Computed values

DFT-r2SCAN gives VRh3 (Pm-3m) a net moment of 0.00 μB/atom. rev-vdW-DF2 gives rhombohedral copper disulphide (R3m) a density of 3.54 g/cm³, an energy above competing phases of 270 meV/atom and a states at Fermi level of 0.54 per eV per atom. In experiments on CuS2 (pyrite type, Pa-3), the density is 4.24 g/cm³. DFT-r2SCAN predicts that orthorhombic MgYCaSi$_2$ (Pnma) has an energy of formation of -0.60 eV/atom. DFT-r2SCAN gives the rhombohedral Nb$_2$LaBaO$_3$N$_3$(10$\bar{1}$4) surface (R3) a surface energy of 1.27 J/m2.